We ran r²SCAN on Sc5Pd2 (Ibam) and found that its reflectivity at 450 nm is 43 %, its reflectivity at 550 nm is 48 %, its reflectivity at 633 nm is 53 % and its reflectivity at 650 nm is 54 %. When YFe4Ni8 (I4/mmm) is calculated with r²SCAN, the spontaneous magnetization is 1.20 T and the electron spin polarisation at εF is -69 %. We ran r2SCAN+rVV10 on Rb2TlRhBr6 (Fm-3m) and found that its mean atoms-in-molecules (AIM) charge on Rb is 0.89 e, its mean atoms-in-molecules (AIM) charge on Tl is 0.73 e, its mean atoms-in-molecules (AIM) charge on Rh is 0.70 e and its mean atoms-in-molecules (AIM) charge on Br is -0.53 e. When Sr3Bi2O (Pbam) is calculated with r2SCAN+rVV10, the Fermi-level density of states is 0.050 per eV per atom. When Ca2PdAu3Al4 (P-4m2) is calculated with r²SCAN, the DOS at the Fermi level (SOC included) is 0.46 per eV per atom. When Pt6Ga8Al (R-3) is calculated with r²SCAN, the bulk modulus B is 154 GPa. When Sc3ZrP4 (Cmmm) is calculated with r²SCAN, the Im ε_inter at ħω = 3 eV is 11 and the Im ε_inter at ħω = 5 eV is 9.9. When Ni13Al4Sb2Si2O28 (C2/m) is calculated with r2SCAN+U, the net spin moment is 0.29 μ_B/atom. When WFeAl (I4mm) is calculated with r²SCAN, the Im ε_inter at ħω = 3 eV is 25 and the Im ε_inter at ħω = 5 eV is 12. When Ta4CoRh5 (P-1) is calculated with r²SCAN, the average volume per atom is 15.0 Å3/atom. We ran r²SCAN on Ba2Ir3 (Cmce) (remark: metallic, and in good metals electrons carry most of the heat) and found that its ratio of bulk to shear moduli (K/G) is 2.80, its longitudinal speed of sound is 3.18 km s⁻¹, its speed of sound (transverse waves) is 1.56 km s⁻¹, its average elastic wave velocity vm is 1.76 km s⁻¹, its Debye temperature is 179 K and its minimum lattice contribution to the thermal conductivity is 0.41 W/(m·K). We ran r²SCAN on Ni3Co3S8 (R-3m) and found that its Fermi-level density of states is 0.48 per eV per atom. When C2H2N4O3 (P21/c) is calculated with HSE06, the calculated bandgap is 3.25 eV. We ran r2SCAN+rVV10 on Au2RuBr6 (C2/c) and found that its absolute local spin moment on Ru including SOC is 1.09 Bohr magnetons. We ran r²SCAN on CaRh2In2 (P4/mbm) and found that its calcium electric field gradient (Vzz) is 6.85 ×10²¹ V/m², its ηQ(Ca) is 0.00, its unsigned quadrupole coupling constant (QCC) of Ca is 6.76 MHz, its highest-frequency Ca NQR line is 1.45 MHz, its rhodium electric field gradient (Vzz) is 3.86 ×10²¹ V/m² and its ηQ(Rh) is 0.37. We ran r²SCAN on HfZrBiAs (P-3m1) and found that its real part of the relative permittivity at 633 nm is 6.1 and its Im(ε) at 633 nm is 16.